Calculated properties

Compound, Case, Method, Remark, Result
alpha-cristobalite SiO2 (101) surface carrying 4.9 × 10¹⁴ single silanols/cm², "band of the symmetric C-H stretch of CH3 bonded to Si (3 modes per cell) at the reacting site before the step O-SiMe3* + ZnEt2 → O-ZnEt* + SiMe3Et (earlier: SiMe3(NMe2) binds at O-H and loses NMe2 as HNMe2), cell covering 1.6 square nanometres", PBEsol, "not checked against measurements; rough, from few k-points", "integrated IR absorption intensity per cell, summed over both in-plane polarisations 6.9 km/mol"
"aminated m-HfO2(001) (bridging NH2: 3.8 nm⁻², bridging OH: 3.8 nm⁻²)", "band of the O-H stretch of hydrogen-bonded OH bonded to two Hf (the higher in wavenumber of 2 such; one mode per cell) at the reacting site after the step N-H* + MoO2Cl2 → N-MoO2Cl* + HCl, cell covering 1.1 square nanometres", PBEsol, "not checked against measurements; the product may have lower forms; rough, from few k-points", "integrated IR absorption intensity per cell, summed over both in-plane polarisations 3100 km/mol"
pristine Ru(0001) slab, "band of the rock of CH3 bonded to Si (mixed with the rock of CH3 bonded to Ru and Si; the higher in wavenumber of 2 such; one mode per cell) at the reacting site before the step SiMe3* → SiMe2* + Me* (earlier: SiMe3(NMe2) dissociates at its bond to NMe2), cell covering 1.0 square nanometres", rev-vdW-DF2, not checked against measurements, out-of-plane IR intensity per cell 0.0 km/mol
hydroxyl-terminated α-Al2O3(0001) (15.3 μ-OH/nm²), "band of the bend of CH bonded to two C (the 6th highest in wavenumber of 9 such; one mode per cell) at the reacting site after the step O-H* + SiPh(OMe)3 → O-SiPh(OMe)2* + MeOH, cell covering 1.4 square nanometres", r2SCAN+rVV10, not checked against measurements; the product may have lower forms, out-of-plane IR intensity per cell 0.6 km/mol
pristine Mo(110) slab, "band of the symmetric Mo-C stretch of CH3 bonded to three Mo (mixed with the rock of CH3 bonded to three Mo; one mode per cell) at the reacting site before the step Me* → CH2* + H* (earlier: Me is adsorbed alone), cell covering 1.1 square nanometres", r2SCAN+rVV10, not checked against measurements, out-of-plane IR intensity per cell 0.1 km/mol
Si(110) covered with hydrogen except at the reacting site, "band of the Si-H stretch of SiH2 bonded to Cl and Ge (the higher in wavenumber of 2 such; one mode per cell) at the reacting site after the step SiH2Cl2(g) → SiH2Cl* + Cl* (at two bonded surface atoms (bare Si and bare Ge)), cell covering 1.3 square nanometres", PBEsol, "not checked against measurements; the product may have lower forms; rough, from few k-points", "integrated IR absorption intensity per cell, summed over both in-plane polarisations 210 km/mol"